DFT (PBE) run on Sc5AlN6 (space group C2/m), +1% uniaxial deformation along [100], cell otherwise fixed finished: mean NN distance = 2.198 Å, smallest first-neighbour distance of scandium = 2.208 Å, maximum first-shell bond length around scandium = 2.323 Å